## YbRu2P2 (I4/mmm), neutral P-on-Ru antisite, 25-atom cell, from the pure elements
MACE-MPA-0 (machine-learned potential) results
formation energy: 2.77 eV

## Br1 Cl3 Fr1 (P1), neutral antisite Br on the Cl sublattice (site 4 of 6), 30-atom cell, from the pure elements
optB86b-vdW results
remark: doubtful: it includes the strain energy of another functional's geometry
formation energy: -0.15 eV

## ordered Sn0.5Ge0.5In2Se4 (R3m), neutral In vacancy defect (4-fold site), 28-atom cell, from the pure elements
DFT-PBEsol results
formation energy: 0.39 eV

## Ca2 Ge4 Ni1 Pt3 (P-4m2), neutral Pt vacancy defect (4-fold site), 30-atom cell, from the pure elements
SevenNet-0 (machine-learned potential) results
formation energy: 1.25 eV

## C1 Si5 Sn2 (Pm), neutral antisite Sn on the Si sublattice (site 4 of 5), 32-atom cell, from the pure elements
DFT-PBEsol results
formation energy: -0.60 eV

## IrBiSb (P-1), neutral Ir-on-Sb antisite, 36-atom cell, from the pure elements
MACE-MPA-0 (machine-learned potential) results
formation energy: 3.04 eV

## Mg1 O10 V4 (P-1), neutral vanadium vacancy defect (6-fold site), 30-atom cell, from the pure elements
DFT-PBEsol results
formation energy: 7.13 eV

## Bi1 Ca5 Si2 (Fmmm), neutral Si vacancy defect, 32-atom cell, from the pure elements
DFT-PBEsol results
formation energy: 2.30 eV

## Au3 Cu5 (Cmmm), neutral Cu vacancy defect (site 1 of 3), 32-atom cell, Cu-rich
r2SCAN+SOC results
remark: doubtful: it includes the strain energy of another functional's geometry
formation energy: 0.89 eV

## As2 S1 Se2 (R-3m), neutral Li interstitial defect, 35-atom cell, from the pure elements
PET-OMat-S+D3(BJ) (machine-learned potential) results
formation energy: -1.33 eV

## ordered In0.375Al0.625P0.75Sb0.25 (Cm), neutral Cu interstitial defect, 48-atom cell, from the pure elements
WC results
remark: doubtful: it includes the strain energy of another functional's geometry
formation energy: 1.00 eV

## Mg2Rh3Ge2 (R-3m), neutral Mg-on-Ge antisite, 28-atom cell, from the pure elements
hybrid DFT (HSE06) results
remark: doubtful: it includes the strain energy of another functional's geometry
formation energy: 0.72 eV

## Ba2 Br1 F2 I1 (P4mm), neutral F interstitial, 24-atom cell, from the pure elements
MS1 results
remark: doubtful: it includes the strain energy of another functional's geometry
formation energy: -0.96 eV

## C3 Hf2 Ta2 (R3m), neutral antisite Ta on the Hf sublattice (3-fold site), 28-atom cell, from the pure elements
r2SCAN+SOC results
remark: doubtful: it includes the strain energy of another functional's geometry
formation energy: 0.39 eV

## Tl2MnGeCl6 (R-3), neutral Ge-on-Tl antisite, 30-atom cell, from the pure elements
r2SCAN+rVV10 results
remark: not the ground state; doubtful: it includes the strain energy of another functional's geometry
formation energy: 3.08 eV

## Ba2 O6 Pd1 Y1 (Fm-3m), neutral Pd vacancy defect, 40-atom cell, from the pure elements
hybrid DFT (HSE06) results
remark: doubtful: it includes the strain energy of another functional's geometry
formation energy: 11.11 eV

## Ta9VGe6 (Amm2), neutral Ta vacancy (next to 6 Ge, 7 Ta and 1 V), 32-atom cell, from the pure elements
DFT (r2SCAN) results
formation energy: 0.87 eV

## As1 Te2 Tl1 (R3m), neutral antisite Te on the Tl sublattice, 28-atom cell, from the pure elements
hybrid DFT (HSE06) results
remark: doubtful: it includes the strain energy of another functional's geometry
formation energy: 1.04 eV

## In1 S6 Ti3 (P-3m1), neutral Ti vacancy defect (site 2 of 2), 30-atom cell, from the pure elements
rVV10 results
formation energy: 3.63 eV

## La3Pd4 (P21/m), neutral Pd vacancy (next to 6 La and 3 Pd), 28-atom cell, La-rich
DFT (r2SCAN) results
formation energy: 0.10 eV

## Au1 Mg2 Y1 (F-43m), neutral antisite Mg on the Y sublattice, 32-atom cell, from the pure elements
PET-OMat-S (machine-learned potential) results
formation energy: 0.85 eV

## Mg4LaGa3 (P4/mmm), neutral Ga vacancy (8-fold site), 32-atom cell, from the pure elements
vdW-DF-C09 results
remark: doubtful: it includes the strain energy of another functional's geometry
formation energy: 1.31 eV

## Pt2PdAu9 (P4/mmm), neutral Pt vacancy, 24-atom cell, from the pure elements
PET-OMat-S (machine-learned potential) results
formation energy: 0.28 eV

## ordered YSc2.5Ga0.5N4 (C222), neutral N interstitial, 32-atom cell, from the pure elements
r2SCAN+D3(BJ) results
formation energy: 1.49 eV